First-principles data

Q: What does r2SCAN give for an O atom (bonded to 2 In and 2 Zn; 3.15 Å from the defect) at interstitial H (charge +1; as a hydroxyl; nearest metals Zn at 2.3 Å, Ga at 2.5 Å, In at 2.6 Å, Zn at 2.8 Å and In at 2.9 Å) in low-density amorphous structure of InGaZnO4 at 5.53 grams per cubic centimetre (remark: not checked against measurements; a learned potential made the glass; without the cell's charged background, about 0.2 eV higher per unit of positive charge; with the core hole its sign may differ)?
A: The initial-state O 1s binding-energy shift (relative to its element's mean in the defect-free film) is 0.00 eV and the initial-state O 1s binding-energy shift (relative to the same atom without the defect) is 0.07 eV.